Simulation summary

crystal & symmetry & functional & remark & formation enthalpy [eV atom⁻¹] \\
\hline
tetragonal Ta4WC5 & I4/mmm & HSE06 & doubtful: it includes the strain energy of another functional's geometry & -0.53 \\